We ran MS1 on GeSi₆C in #160 (at 10 GPa) and found that its electronic density of states near the Fermi level (within about 0.2 eV) is 0.025 states/eV per atom.